Crystal & System & Functional & Remark & Result \\
\hline
B–Co pair (neutral atoms, isolated) & lowest electronic state found, relative to the separate atoms & scalar-relativistic PBE0 & not checked against measurements & interaction energy at a separation of 0.35 Å 769.7 eV; interaction energy at a separation of 0.4 Å 548.9 eV; interaction energy at a separation of 0.45 Å 400.9 eV; interaction energy at a separation of 0.5 Å 294.7 eV; interaction energy at a separation of 0.6 Å 158.9 eV; interaction energy at a separation of 0.7 Å 85.65 eV \\
Ne–Ga pair (neutral atoms, isolated) & lowest electronic state found, relative to the separate atoms & scalar-relativistic CCSD(T) & not checked against measurements & interaction energy at a separation of 1.1 Å 29.82 eV; interaction energy at a separation of 1.2 Å 18.51 eV; interaction energy at a separation of 1.3 Å 11.77 eV; interaction energy at a separation of 1.4 Å 7.687 eV; interaction energy at a separation of 1.5 Å 5.157 eV; interaction energy at a separation of 1.6 Å 3.547 eV \\
Sc–Tc pair (neutral atoms, isolated) & lowest electronic state found, relative to the separate atoms & scalar-relativistic MP2 & not checked against measurements & interaction energy at a separation of 0.4 Å 2947.0 eV; interaction energy at a separation of 0.45 Å 2115.5 eV; interaction energy at a separation of 0.5 Å 1556.7 eV; interaction energy at a separation of 0.6 Å 890.1 eV; interaction energy at a separation of 0.7 Å 522.7 eV; interaction energy at a separation of 0.8 Å 299.2 eV \\
an isolated pair of neutral K and Mo atoms & lowest electronic state found, relative to the separate atoms & scalar-relativistic Hartree-Fock & not checked against measurements & interaction energy at a separation of 1.2 Å 61.36 eV; interaction energy at a separation of 1.3 Å 43.30 eV; interaction energy at a separation of 1.4 Å 30.86 eV; interaction energy at a separation of 1.5 Å 22.02 eV; interaction energy at a separation of 1.6 Å 15.91 eV; interaction energy at a separation of 1.8 Å 8.709 eV \\
an isolated pair of neutral Mo and In atoms & lowest electronic state found, relative to the separate atoms & scalar-relativistic r²SCAN & not checked against measurements & interaction energy at a separation of 1.4 Å 46.22 eV; interaction energy at a separation of 1.5 Å 30.85 eV; interaction energy at a separation of 1.6 Å 20.47 eV; interaction energy at a separation of 1.8 Å 8.804 eV; interaction energy at a separation of 2 Å 3.392 eV; interaction energy at a separation of 2.2 Å 0.735 eV \\
an isolated pair of neutral In atoms & lowest electronic state found, relative to the separate atoms & scalar-relativistic LDA & not checked against measurements & interaction energy at a separation of 0.35 Å 9036.3 eV; interaction energy at a separation of 0.4 Å 6255.9 eV; interaction energy at a separation of 0.45 Å 4536.4 eV; interaction energy at a separation of 0.5 Å 3380.3 eV; interaction energy at a separation of 0.6 Å 1920.5 eV; interaction energy at a separation of 0.7 Å 1104.4 eV \\
H–Au pair (neutral atoms, isolated) & lowest electronic state found, relative to the separate atoms & scalar-relativistic ωB97M-V & not checked against measurements & interaction energy at a separation of 0.7 Å 39.19 eV; interaction energy at a separation of 0.8 Å 21.22 eV; interaction energy at a separation of 0.9 Å 10.83 eV; interaction energy at a separation of 1 Å 4.697 eV; interaction energy at a separation of 1.1 Å 1.062 eV; interaction energy at a separation of 1.2 Å -1.054 eV \\
Ca–Ga pair (neutral atoms, isolated) & lowest electronic state found, relative to the separate atoms & scalar-relativistic MP2 & not checked against measurements & interaction energy at a separation of 1.8 Å 5.758 eV; interaction energy at a separation of 2 Å 2.856 eV; interaction energy at a separation of 2.2 Å 1.292 eV; interaction energy at a separation of 2.4 Å 0.534 eV; interaction energy at a separation of 2.6 Å 0.251 eV \\
Au–Hg pair (neutral atoms, isolated) & lowest electronic state found, relative to the separate atoms & scalar-relativistic PBE0 & not checked against measurements & interaction energy at a separation of 0.45 Å 8226.0 eV; interaction energy at a separation of 0.5 Å 5713.4 eV; interaction energy at a separation of 0.6 Å 2987.9 eV; interaction energy at a separation of 0.7 Å 1682.2 eV; interaction energy at a separation of 0.8 Å 988.8 eV; interaction energy at a separation of 0.9 Å 602.1 eV \\
Na–Hg pair (neutral atoms, isolated) & lowest electronic state found, relative to the separate atoms & scalar-relativistic Hartree-Fock & not checked against measurements & interaction energy at a separation of 2 Å 3.213 eV; interaction energy at a separation of 2.2 Å 1.782 eV; interaction energy at a separation of 2.4 Å 1.003 eV; interaction energy at a separation of 2.6 Å 0.574 eV; interaction energy at a separation of 2.8 Å 0.336 eV; interaction energy at a separation of 3 Å 0.205 eV \\
an isolated pair of neutral Li and Pt atoms & lowest electronic state found, relative to the separate atoms & scalar-relativistic r²SCAN & not checked against measurements; lacks spin-orbit coupling, which matters here & interaction energy at a separation of 1.3 Å 5.344 eV; interaction energy at a separation of 1.4 Å 2.766 eV; interaction energy at a separation of 1.5 Å 1.093 eV; interaction energy at a separation of 1.6 Å -0.081 eV; interaction energy at a separation of 1.8 Å -1.948 eV \\
an isolated pair of neutral Sc and Sb atoms & lowest electronic state found, relative to the separate atoms & scalar-relativistic LDA & not checked against measurements & interaction energy at a separation of 2 Å -0.732 eV; interaction energy at a separation of 2.2 Å -2.823 eV; interaction energy at a separation of 2.4 Å -3.478 eV \\
P–Ni pair (neutral atoms, isolated) & lowest electronic state found, relative to the separate atoms & scalar-relativistic CCSD(T) & not checked against measurements & interaction energy at a separation of 1.1 Å 31.51 eV; interaction energy at a separation of 1.2 Å 19.02 eV; interaction energy at a separation of 1.3 Å 11.11 eV; interaction energy at a separation of 1.4 Å 5.793 eV; interaction energy at a separation of 1.6 Å 0.147 eV; interaction energy at a separation of 1.8 Å -1.803 eV \\
Ar–Zr pair (neutral atoms, isolated) & lowest electronic state found, relative to the separate atoms & scalar-relativistic Hartree-Fock & not checked against measurements & interaction energy at a separation of 0.6 Å 775.6 eV; interaction energy at a separation of 0.7 Å 488.3 eV; interaction energy at a separation of 0.8 Å 317.0 eV; interaction energy at a separation of 0.9 Å 207.8 eV; interaction energy at a separation of 1 Å 137.7 eV; interaction energy at a separation of 1.1 Å 93.76 eV \\
an isolated pair of neutral K and Sn atoms & lowest electronic state found, relative to the separate atoms & scalar-relativistic CCSD(T) & not checked against measurements & interaction energy at a separation of 0.7 Å 586.4 eV; interaction energy at a separation of 0.8 Å 361.6 eV; interaction energy at a separation of 0.9 Å 235.0 eV; interaction energy at a separation of 1 Å 158.5 eV; interaction energy at a separation of 1.1 Å 109.4 eV; interaction energy at a separation of 1.2 Å 76.04 eV \\
an isolated pair of neutral Tc and Ir atoms & lowest electronic state found, relative to the separate atoms & scalar-relativistic ωB97M-V & not checked against measurements & interaction energy at a separation of 0.8 Å 673.1 eV; interaction energy at a separation of 0.9 Å 396.6 eV; interaction energy at a separation of 1 Å 236.6 eV \\
an isolated pair of neutral Mo and W atoms & lowest electronic state found, relative to the separate atoms & scalar-relativistic r²SCAN & not checked against measurements; lacks spin-orbit coupling, which matters here & interaction energy at a separation of 1.8 Å -2.045 eV; interaction energy at a separation of 2 Å -3.188 eV \\
O–Pt pair (neutral atoms, isolated) & lowest electronic state found, relative to the separate atoms & scalar-relativistic r²SCAN & not checked against measurements; lacks spin-orbit coupling, which matters here & interaction energy at a separation of 1.4 Å -0.563 eV; interaction energy at a separation of 1.5 Å -3.235 eV \\
Ba–Os pair (neutral atoms, isolated) & lowest electronic state found, relative to the separate atoms & scalar-relativistic CCSD(T) & not checked against measurements; lacks spin-orbit coupling, which matters here & interaction energy at a separation of 1.2 Å 130.5 eV; interaction energy at a separation of 1.3 Å 81.68 eV; interaction energy at a separation of 1.4 Å 50.65 eV; interaction energy at a separation of 1.5 Å 30.76 eV; interaction energy at a separation of 1.6 Å 18.01 eV; interaction energy at a separation of 1.8 Å 4.893 eV \\
H–Nb pair (neutral atoms, isolated) & lowest electronic state found, relative to the separate atoms & scalar-relativistic Hartree-Fock & not checked against measurements & interaction energy at a separation of 0.25 Å 543.6 eV; interaction energy at a separation of 0.3 Å 377.2 eV; interaction energy at a separation of 0.35 Å 273.2 eV; interaction energy at a separation of 0.4 Å 202.2 eV; interaction energy at a separation of 0.45 Å 150.9 eV; interaction energy at a separation of 0.5 Å 113.3 eV \\
Zr–I pair (neutral atoms, isolated) & lowest electronic state found, relative to the separate atoms & scalar-relativistic MP2 & not checked against measurements; less sure, as one determinant describes the pair poorly & interaction energy at a separation of 1.3 Å 84.36 eV; interaction energy at a separation of 2 Å 2.173 eV; interaction energy at a separation of 2.2 Å -1.439 eV; interaction energy at a separation of 2.4 Å -3.040 eV \\
Na–Cd pair (neutral atoms, isolated) & lowest electronic state found, relative to the separate atoms & scalar-relativistic LDA & not checked against measurements & interaction energy at a separation of 1.1 Å 60.07 eV; interaction energy at a separation of 1.2 Å 38.76 eV; interaction energy at a separation of 1.3 Å 25.46 eV; interaction energy at a separation of 1.4 Å 17.09 eV; interaction energy at a separation of 1.5 Å 11.66 eV; interaction energy at a separation of 1.6 Å 8.089 eV \\
P–Pb pair (neutral atoms, isolated) & lowest electronic state found, relative to the separate atoms & scalar-relativistic LDA & not checked against measurements; lacks spin-orbit coupling, which matters here & interaction energy at a separation of 1.6 Å 8.045 eV; interaction energy at a separation of 1.8 Å 0.615 eV; interaction energy at a separation of 2 Å -2.458 eV; interaction energy at a separation of 2.2 Å -3.419 eV \\
an isolated pair of neutral Be and Cr atoms & lowest electronic state found, relative to the separate atoms & scalar-relativistic LDA & not checked against measurements & interaction energy at a separation of 2.2 Å -1.170 eV \\
K–Ba pair (neutral atoms, isolated) & lowest electronic state found, relative to the separate atoms & scalar-relativistic LDA & not checked against measurements & interaction energy at a separation of 1.2 Å 89.72 eV; interaction energy at a separation of 1.3 Å 63.88 eV; interaction energy at a separation of 1.4 Å 45.98 eV; interaction energy at a separation of 1.5 Å 33.02 eV; interaction energy at a separation of 1.6 Å 23.98 eV; interaction energy at a separation of 1.8 Å 12.87 eV \\
Ne–Rb pair (neutral atoms, isolated) & lowest electronic state found, relative to the separate atoms & scalar-relativistic r²SCAN & not checked against measurements & interaction energy at a separation of 0.2 Å 7139.8 eV; interaction energy at a separation of 0.25 Å 4509.3 eV; interaction energy at a separation of 0.3 Å 2962.0 eV; interaction energy at a separation of 0.35 Å 2018.2 eV; interaction energy at a separation of 0.4 Å 1425.0 eV; interaction energy at a separation of 0.45 Å 1040.8 eV \\
Ga–Br pair (neutral atoms, isolated) & lowest electronic state found, relative to the separate atoms & scalar-relativistic CCSD(T) & not checked against measurements & interaction energy at a separation of 0.35 Å 4751.8 eV; interaction energy at a separation of 0.4 Å 3305.6 eV; interaction energy at a separation of 0.45 Å 2376.7 eV; interaction energy at a separation of 0.5 Å 1729.5 eV; interaction energy at a separation of 0.6 Å 977.4 eV; interaction energy at a separation of 0.7 Å 556.9 eV \\
Co–Pb pair (neutral atoms, isolated) & lowest electronic state found, relative to the separate atoms & scalar-relativistic PBE0 & not checked against measurements; lacks spin-orbit coupling, which matters here & interaction energy at a separation of 1.6 Å 13.24 eV; interaction energy at a separation of 1.8 Å 4.120 eV; interaction energy at a separation of 2 Å 0.305 eV; interaction energy at a separation of 2.2 Å -1.187 eV \\
Cd–In pair (neutral atoms, isolated) & lowest electronic state found, relative to the separate atoms & scalar-relativistic PBE0 & not checked against measurements & interaction energy at a separation of 0.35 Å 8947.2 eV; interaction energy at a separation of 0.4 Å 6183.8 eV; interaction energy at a separation of 0.45 Å 4477.8 eV; interaction energy at a separation of 0.5 Å 3339.3 eV; interaction energy at a separation of 0.6 Å 1903.3 eV; interaction energy at a separation of 0.7 Å 1094.0 eV \\
an isolated pair of neutral H and Si atoms & lowest electronic state found, relative to the separate atoms & scalar-relativistic r²SCAN & not checked against measurements & interaction energy at a separation of 1.2 Å -1.790 eV \\
an isolated pair of neutral Si and In atoms & lowest electronic state found, relative to the separate atoms & scalar-relativistic r²SCAN & not checked against measurements & interaction energy at a separation of 0.6 Å 745.2 eV; interaction energy at a separation of 0.7 Å 460.6 eV; interaction energy at a separation of 0.8 Å 284.3 eV; interaction energy at a separation of 0.9 Å 174.3 eV; interaction energy at a separation of 1 Å 108.8 eV; interaction energy at a separation of 1.1 Å 69.64 eV \\
B–Hg pair (neutral atoms, isolated) & lowest electronic state found, relative to the separate atoms & scalar-relativistic ωB97M-V & not checked against measurements & interaction energy at a separation of 1.8 Å 0.982 eV; interaction energy at a separation of 2 Å 0.140 eV; interaction energy at a separation of 2.2 Å -0.142 eV \\